Calculated properties

Task: estimate the r²SCAN+rVV10 result for an inhibitor layer of tris(dimethylamino)(methyl)silane (bound by SiMe(NMe2)3 → SiC7H20N3* + ½ H2) on pristine (100) surface of TiN (1.78 nm² supercell) (remark: this method missed its lab check on layers' densities and losses; its electronic state is in doubt; this layer may not form).
Answer: maximum coverage before sites run out or added molecules gain over 0.5 eV less than the first 1.1 molecules per nm²